Simulation summary

1. cubic Cd₄Cs₃F₁₂ in Im3̄m: r²SCAN states at the Fermi level 0.33 per eV per atom
2. cubic Zn₃Cu₃Te₂O₁₂ in I2₁3: r2SCAN+U energy above hull 24 meV/atom, density 6.28 g/cm³, formation energy with spin-orbit coupling -1.236 eV/atom
3. trigonal CrScI₆ in P3̄1m: r2SCAN+U+rVV10 magnetic moment 0.00 μB/atom
4. YAg2SnCl8 in P2/m: r2SCAN+rVV10 field gradient Vzz (Ag) 3.97 ×10²¹ V/m², field gradient's asymmetry (Ag) 0.04, field gradient Vzz (Y) -4.51 ×10²¹ V/m², field gradient's asymmetry (Y) 0.95, field gradient Vzz (Sn) -7.23 ×10²¹ V/m², field gradient's asymmetry (Sn) 0.56